BaMgAu2Ga2 (space group P-3m1) / r2SCAN / Ba 5p PDOS per atom integrated over occupied states: 6.0 / centroid of the occupied Ba 5p PDOS (EF = 0): -13.90 eV / Au 5d PDOS per atom integrated over occupied states: 9.6 / centroid of the occupied Au 5d PDOS (EF = 0): -5.08 eV / Ga 4s PDOS per atom integrated over occupied states: 1.6 / centroid of the occupied Ga 4s PDOS (EF = 0): -6.30 eV
rhombohedral LaCe3Ac4N8 (space group R-3m) / r2SCAN / La 5d PDOS per atom integrated over occupied states: 1.4 / centroid of the occupied La 5d PDOS (EF = 0): -2.41 eV / La 4f PDOS per atom integrated over occupied states: 0.2 / centroid of the occupied La 4f PDOS (EF = 0): -2.02 eV / Ce 5d PDOS per atom integrated over occupied states: 1.5 / centroid of the occupied Ce 5d PDOS (EF = 0): -2.53 eV
rhombohedral Tb2PtAl6Si4 (space group R-3m) / r2SCAN / Tb 5d PDOS per atom integrated over occupied states: 2.2 / centroid of the occupied Tb 5d PDOS (EF = 0): -2.99 eV / Pt 5d PDOS per atom integrated over occupied states: 9.0 / centroid of the occupied Pt 5d PDOS (EF = 0): -4.82 eV / Al 3p PDOS per atom integrated over occupied states: 2.0 / centroid of the occupied Al 3p PDOS (EF = 0): -4.54 eV
triclinic C9H10NO9Sm (space group P-1) / r²SCAN+rVV10 / N 2p PDOS per atom integrated over occupied states: 3.7 / DOS-weighted average of E − E_VBM over occupied N 2p states: -6.47 eV / H 1s PDOS per atom integrated over occupied states: 0.5 / DOS-weighted average of E − E_VBM over occupied H 1s states: -6.11 eV / Sm 5d PDOS per atom integrated over occupied states: 1.2 / DOS-weighted average of E − E_VBM over occupied Sm 5d states: -4.54 eV
tetragonal Sr2Au4In3Sn (space group P-4m2) / r2SCAN / Sn 5s PDOS per atom integrated over occupied states: 1.6 / centroid of the occupied Sn 5s PDOS (EF = 0): -7.39 eV / Sn 5p PDOS per atom integrated over occupied states: 3.0 / centroid of the occupied Sn 5p PDOS (EF = 0): -3.06 eV
orthorhombic MgIn4Bi2 (space group Cmmm) / r²SCAN+rVV10 / In 5s PDOS per atom integrated over occupied states: 1.3 / centroid of the occupied In 5s PDOS (EF = 0): -4.90 eV / In 5p PDOS per atom integrated over occupied states: 1.9 / Bi 6s PDOS per atom integrated over occupied states: 1.8 / centroid of the occupied Bi 6s PDOS (EF = 0): -10.67 eV / Bi 6p PDOS per atom integrated over occupied states: 3.3
orthorhombic Sm6Co2Ga (space group Immm) / r2SCAN / Ga 4p PDOS per atom integrated over occupied states: 2.4 / centroid of the occupied Ga 4p PDOS (EF = 0): -1.54 eV
tetragonal CrRh2Ir5 (space group I4/mmm) / r2SCAN / Cr 3d PDOS per atom integrated over occupied states: 5.0 / centroid of the occupied Cr 3d PDOS (EF = 0): -2.53 eV / Rh 4d PDOS per atom integrated over occupied states: 8.2 / centroid of the occupied Rh 4d PDOS (EF = 0): -3.25 eV / Ir 5d PDOS per atom integrated over occupied states: 7.8 / centroid of the occupied Ir 5d PDOS (EF = 0): -3.76 eV
ZrPdCuZn (space group F-43m) / r2SCAN / Zr 4d PDOS per atom integrated over occupied states: 3.3 / centroid of the occupied Zr 4d PDOS (EF = 0): -2.44 eV / Pd 4d PDOS per atom integrated over occupied states: 9.3 / centroid of the occupied Pd 4d PDOS (EF = 0): -3.65 eV / Cu 3d PDOS per atom integrated over occupied states: 9.7 / centroid of the occupied Cu 3d PDOS (EF = 0): -3.27 eV
triclinic C7H5ClN4 (space group P-1) / r²SCAN+rVV10 / C 2p PDOS per atom integrated over occupied states: 2.7 / DOS-weighted average of E − E_VBM over occupied C 2p states: -5.03 eV / H 1s PDOS per atom integrated over occupied states: 0.7 / DOS-weighted average of E − E_VBM over occupied H 1s states: -6.26 eV / N 2p PDOS per atom integrated over occupied states: 3.3 / DOS-weighted average of E − E_VBM over occupied N 2p states: -4.21 eV
monoclinic Se (space group Cc) / r²SCAN+rVV10 / Se 4p PDOS per atom integrated over occupied states: 4.1 / DOS-weighted average of E − E_VBM over occupied Se 4p states: -2.99 eV
monoclinic La3Pt4In7 (space group C2/m) / r2SCAN / La 5d PDOS per atom integrated over occupied states: 2.1 / centroid of the occupied La 5d PDOS (EF = 0): -2.57 eV / La 4f PDOS per atom integrated over occupied states: 0.2 / centroid of the occupied La 4f PDOS (EF = 0): -1.84 eV / Pt 5d PDOS per atom integrated over occupied states: 9.0 / centroid of the occupied Pt 5d PDOS (EF = 0): -3.31 eV